DFT results

1. FeCo2 (1 1 0) surface (C2/m), 13.6-Å-thick slab: PBEsol density of states within about 0.2 eV of the Fermi energy 1.021 states/eV per atom, DOS spin polarization near EF -65.26 %, maximum local spin moment 2.902 μ_B
2. Fe2PtPdNi2 (1 1 0) surface (P4/mmm), 7.4-Å-thick slab: HISS density of states within about 0.2 eV of the Fermi energy 0.212 states/eV per atom, DOS spin polarization near EF -14.01 %, maximum local spin moment 3.440 μ_B
3. MgYSc2Zn4 (10-10) surface (R-3m), 4.1-Å-thick slab: HSE06 density of states within about 0.2 eV of the Fermi energy 0.651 states/eV per atom
4. Pt4NiAu (P4/mmm), (101) surface, 10.7 Å film: HSEsol density of states within about 0.2 eV of the Fermi energy 0.442 states/eV per atom, DOS spin polarization near EF -4.58 %, maximum local spin moment 1.451 μ_B
5. Ti5Rh4Pt (1 1 0) surface (P4/mmm), 6.1-Å-thick slab: r2SCAN+SOC density of states within about 0.2 eV of the Fermi energy 0.872 states/eV per atom
6. Y2Sc2Ge2N (1 0 0) surface (I4/mmm), 4.3-Å-thick slab: LDA density of states within about 0.2 eV of the Fermi energy 1.093 states/eV per atom
7. TaPt2Pd (0 0 1) surface (Pmmn), 14.5-Å-thick slab: HSE06 density of states within about 0.2 eV of the Fermi energy 0.337 states/eV per atom
8. SrAu5Zn (I-4m2): r2SCAN+SOC density of states within about 0.2 eV of the Fermi energy 0.361 states/eV per atom
9. β-zirconium monosilicide (1 0 0) surface (Cmcm), 5.6-Å-thick slab: r2SCAN+D3(BJ)-ATM density of states within about 0.2 eV of the Fermi energy 0.668 states/eV per atom
10. CrIr5, (10-10)-oriented film, ~12 Å slab cut parallel to {11-20} of the hexagonal parent structure, with Ni occupying the outermost Ir sites: PBEsol density of states within about 0.2 eV of the Fermi energy 1.114 states/eV per atom, DOS spin polarization near EF -1.57 %, maximum local spin moment 1.067 μ_B
11. Mg3VRh4 (P4/mmm): HISS density of states within about 0.2 eV of the Fermi energy 0.280 states/eV per atom, DOS spin polarization near EF -5.44 %, maximum local spin moment 1.604 μ_B
12. Ti2CAs (11-20) surface (R-3m), 9.5-Å-thick slab: BEEF-vdW density of states within about 0.2 eV of the Fermi energy 0.524 states/eV per atom
13. Y5GeTe4, (001)-oriented film, with a thickness of about 9 Å: TASK density of states within about 0.2 eV of the Fermi energy 0.378 states/eV per atom
14. Ag2Al (1 0 0) surface (C2/c), 14.2-Å-thick slab: BEEF-vdW density of states within about 0.2 eV of the Fermi energy 0.293 states/eV per atom
15. LaAgZn2 (Fm-3m), (110) surface, 12.1 Å film: HSE06 density of states within about 0.2 eV of the Fermi energy 0.416 states/eV per atom
16. platinum monoboride (PtB) (P-3m1), (10-10)-oriented surface, 15.9-Å-thick slab: MS-B86bl density of states within about 0.2 eV of the Fermi energy 0.186 states/eV per atom